Computed values

When BaCa2LaIr (P4/mmm, no. 123) is calculated with optB88-vdW, the electronic density of states near the Fermi level (within about 0.2 eV) is 0.812 states/eV per atom.